Calculations on the product complex of the gas-phase reaction Ru(C2H5)Cp(CO)2 + Si(NH2)4 → Ru(NH2)Cp(CO)2 + Si(NH2)3(CH2CH3) (singlet; second reactant: a molecular model of an amino group; surface modeled: silicon nitride) with ωB97X-D3(BJ) yield a d(Ru–C) for the bond broken by the reaction of 4.48 Å, a Mayer bond order of the Ru–C bond broken in the reaction of 0.00, a d(Si–N) for the bond broken by the reaction of 4.19 Å, a Mayer bond order of the Si–N bond broken in the reaction of 0.00, a Ru–N distance (bond formed in the reaction) of 2.09 Å and a Mayer bond order for the ruthenium–nitrogen bond established in the course of the reaction of 0.80.
With CCSD(T)//ωB97X-D3(BJ), we obtain for dissociative attachment of an electron to an isolated Fe(PF3) molecule yielding PF3⁻ and atomic Fe (remark: not checked against measurements; a ground state's spin is unsure) a reaction threshold energy from thermochemistry at 0 K of 0.29 eV.
With transition-state theory on HSE06-D3(BJ)//r²SCAN+rVV10, we obtain for the reaction [C4H10O3P]H* + Hf(OtBu)4 → [C4H10O3P]Hf(OtBu)3* + tBuOH (Hf(OtBu)4 = tetrakis(tert-butoxo)hafnium) at a full inhibitor layer of butylphosphonic acid (bound by BuPO3H2 + OH* → PC4H10O3* + H2O; 3.3 per nm²) on a-HfO2 with a surface OH coverage of 6.7 per nm² (A = 1.19 nm², P = 10 Pa) (remark: not checked against measurements; crowded by its periodic images; one patch of a glass that a learned potential made; with estimated vibrations) a base-10 logarithm of the per-site net rate in s⁻¹ at 150 °C, assuming no competing reactions of -12.7, a base-10 logarithm of the per-site net rate in s⁻¹ at 250 °C, assuming no competing reactions of -11.6 and a base-10 logarithm of the per-site net rate in s⁻¹ at 350 °C, assuming no competing reactions of -10.8.
Calculations on the gas-phase reaction GeBr2 → GeBr + Br with CCSD(T)//PBE0-D3(BJ) yield a reaction enthalpy for bond cleavage at 298 K of 327.3 kJ/mol.